Calculated properties

thermally activated (plasma-free) ALD of Ti5Si3 on Ti5Si3(0001) exposing both Si and Ti, half-cycles in the order TiI4, SiH2Cl2, doses: 10 Pa for 2 s then 100 Pa for 10 s, with 5 s purges / a mean-field microkinetic model on rev-vdW-DF2 (worse than guessing on published processes) (remark: this model missed its lab check; some by-products' volatility is assumed; no growth of Ti5Si3, with solid TiCl3 favoured; that may be false, as this functional puts deposition too far uphill) / net Si growth per cycle (100 °C) 0.00 atoms/nm² / net Ti growth per cycle (100 °C) 0.00 atoms/nm²